Calculated properties

[DFT-HSE06] alpha-Al2O3 (R-3c), complex of a Mg-for-Al substitution and a Ga-for-Al substitution (Mg_Al–Ga_Al), charge 0, spin 1/2, about C1 symmetry, nucleus: Ga with 5 O at 1.84 to 2.08 Å, part of the defect, 2.33 Å from the atom with the most spin: ⁶⁹Ga nuclear quadrupole coupling eQV_zz/h = 26.1 MHz, η_EFG = 0.21, Voronoi atomic spin population ρ = -0.001 electrons, integrated s spin density inside the atomic PAW sphere = -0.004 electrons, p-orbital spin population in the atom's PAW sphere = -0.005 electrons, integrated d spin density inside the atomic PAW sphere = 0.007 electrons
[RPBE//rev-vdW-DF2] decomposition of SiH3Cl* to SiH2Cl* + H* over silicon-terminated tetragonal MoSi2(112) with preadsorbed fluorine (16.9 atoms/nm²), slab cell with a surface area of 1.24 nm² (remark: the layer has a lower arrangement that the search missed; the surface itself rearranges; the layer rearranges into a higher form than its reference, and a lower one may exist; may include a further rebuilding of the surface; it binds differently on the clean surface): transition-state destabilization relative to the clean surface, both energies referenced to the gas (positive = less stable) = 2.19 eV
[PBEsol on rescaled r²SCAN geometries] TaC (Fm-3m), free-standing 0.62 nm diameter [100] nanowire, wire stoichiometry Ta6C6, 12 atoms in the 1D unit cell (remark: not checked against measurements): energy ΔE above the bulk crystalline phase (T = 0 K) = 1.190 eV/atom, (E − E_bulk)/A at 0 K (A the nominal surface area) = 2.67 J/m²
[DFT-HSE06] cubic GaAs, W interstitial defect (W_i), spin magnetic moments of 3 and 2 μB in charge states +3 and +2, respectively (remark: such values missed their lab check): energy released on relaxing charge state +3 from the equilibrium geometry of charge state +2 to its own = 0.16 eV, electron–phonon coupling strength (Huang–Rhys factor) in charge state +3, from the geometry of charge state +2 = 11, effective mode energy in charge state +3, one-dimensional +3/+2 configuration coordinate = 14 meV, energy released on relaxing charge state +2 from the equilibrium geometry of charge state +3 to its own = 0.16 eV, electron–phonon coupling strength (Huang–Rhys factor) in charge state +2, from the geometry of charge state +3 = 9.7, effective mode energy in charge state +2, one-dimensional +3/+2 configuration coordinate = 16 meV
[HSE06 (partly with r²SCAN force constants) + T-matrix and Boltzmann transport] wurtzite InN (P63mc), Y on In's site, neutral, 1e20 defects/cm³, averaged over directions (remark: the same calculation in r2SCAN missed its lab check): lattice thermal conductivity at 300 K with defect scattering from the mass difference only = 113 W/m-K, phonon thermal conductivity at 300 K with defect-induced force-constant changes but no mass difference = 107 W/m-K
[DD-r²SCAN] bixbyite In2O3, complex of a H interstitial defect and a Zn-for-In substitution (H_i–Zn_In), 6-fold O-coordinated In site, mean distance 2.19 Å, total magnetic moment 1 μB for q = +1 and 0 μB for q = 0, metastable configuration for q = +1 (remark: the host also self-traps holes; such values missed their lab check): vertical emission energy for radiative hole capture at charge state 0 = 0.11 eV, vertical optical ionization energy, hole to the valence band, initial charge state +1 = 2.23 eV
[ωB97X-D3(BJ)] gaseous Mg(OiPr)2, name: diisopropoxomagnesium: vibrational zero-point energy = 5.351 eV
[DFT-r2SCAN] ordered Sc0.125Al0.875N (Cm), Pb-for-Al substitution (Pb_Al), ordered-alloy cell, site 2a, N coordination number 4, mean interatomic distance to these N atoms 1.91 Å: number of unpaired electrons (q = +1) = 0.0, number of unpaired electrons (q = 0) = 1, number of unpaired electrons (q = -1) = 0.0, number of unpaired electrons (q = -2) = 1, μ_Pb in the PAW sphere at defect charge state q = 0 = 0.14 Bohr magnetons, μ_Pb in the PAW sphere at defect charge state q = -2 = 0.15 Bohr magnetons
[HISS] β-Si3N4 (P63/m), complex of a C-for-Si substitution and a B-for-Si substitution (C_Si–B_Si), total magnetic moment 2 μB for q = +1 and 1 μB for q = 0, metastable configuration at q = +1 (remark: such values missed their lab check): vertical optical emission energy, conduction band to defect, charge +1 before capture = 4.64 eV, vertical optical ionization energy, hole to the valence band, initial charge state +1 = 1.98 eV
[HSE06 on r²SCAN geometries] amorphous phase of In-Ga-Zn-O with 1:4:1 cation stoichiometry, Ga atom (neighbours O at 1.83, 1.83, 1.86 and 1.92 Å; nearest metal Ga at 2.74 Å; 2.32 Å from the defect) at an O vacancy (charge +2; the missing O was bonded to 2 Ga and 1 Zn; nearest metals Ga at 2.3 Å, Zn at 2.4 Å, Ga at 2.6 Å, Ga at 3.5 Å and Ga at 3.6 Å) (remark: such values missed their lab check; a learned potential made the glass): ⁷¹Ga C_Q = 32.4 MHz, quadrupolar asymmetry = 0.68
[DD-PBE0 on HSE06 geometries] m-HfO2, complex of a La-for-Hf substitution and a La-for-Hf substitution (La_Hf–La_Hf), charge -1, spin 1/2, about C1 symmetry, nucleus: La with 7 O at 2.20 to 2.54 Å, part of the defect, 2.54 Å from the atom with the most spin (remark: this charge is never the stable one): Voronoi atomic spin population ρ = 0.004 electrons
[LAK on r²SCAN geometries] amorphous phase of In-Ga-Zn-O with 2:1:3 cation stoichiometry, Zn atom (bonded to 4 O; 3.66 Å from the defect) at an O vacancy holding one H (charge -1; as H on metal; the missing O was bonded to 2 In and 2 Zn; nearest metals In at 2.2 Å, In at 2.3 Å, Zn at 2.4 Å, Ga at 2.9 Å and Zn at 3.0 Å) (remark: such values missed their lab check; a learned potential made the glass; it may ionize in a larger cell; metals trap two of the electrons, and in HSE06 such forms are almost never as stable as charge +1): QCC C_Q for Zn-67 = -26.3 MHz